DFT results

the Ta-Ni compound TaNi₅ in Cmmm (-2.25% biaxial (001) strain at constant perpendicular cell length) was studied in GGA-PBEsol, where its theoretical bandgap equals 0.00 eV.

Mg3CuZn2 in P4/mmm was studied in r²SCAN+D3(BJ)+SOC, where its theoretical bandgap equals 0.00 eV.

Cd₂HgS₂Te in Cm was studied in M08-HX, where its theoretical bandgap equals 3.21 eV.

Within r²SCAN+SOC, the La-In compound La₃In₂ in Immm ((010) plane strained biaxially by -1.2%) is found to have a theoretical bandgap of 0.00 eV.

LaHF₂ in R3m was studied in M08-SO, where its theoretical bandgap equals 8.62 eV.

the Nb-Ag compound Nb₅Ag in Cmmm (+3% strain applied along the [100] axis) was studied in HSEsol, where its theoretical bandgap equals 0.00 eV.

CaRu2Sb2 in I4/mmm (on the lattice of LaRu2Sb2) was studied in WC+SOC, where its theoretical bandgap equals 0.00 eV.

Within HSE06, Li2TlSbBr6 in R-3 is found to have a theoretical bandgap of 3.13 eV.

Within GW (G0W0 from PBEsol), Cd₄Zn₂SeS₃Te₂ in C2 is found to have a theoretical bandgap of 1.14 eV.

Within HSE06, the Ta-Nb-Ru compound TaNbRu in Fmmm is found to have a theoretical bandgap of 0.00 eV.

Within r²SCANh, ordered Ba₀.₂₅Ca₀.₇₅Te in Pm-3m is found to have a theoretical bandgap of 2.45 eV.

thallium(I) hexafluoroarsenate in R-3 (+3% biaxial (11-20) strain at constant perpendicular cell length) was studied in r²SCAN, where its theoretical bandgap equals 5.64 eV.

the Zr-Au-Ag compound Zr₂AuAg in P4mm was studied in AM05, where its theoretical bandgap equals 0.00 eV.

ordered AlP₀.₅Sb₀.₅ in R3m (under 2 GPa) was studied in SOGGA11-X, where its theoretical bandgap equals 2.70 eV.

Ba2MgS3 in P-3m1 (on the lattice of Sr2MgS3) was studied in HSE06, where its theoretical bandgap equals 2.55 eV.

Ga3AlP4 in P-4m2 (+0.75% biaxial strain in the (001) plane) was studied in DD-r²SCANH, where its theoretical bandgap equals 2.20 eV.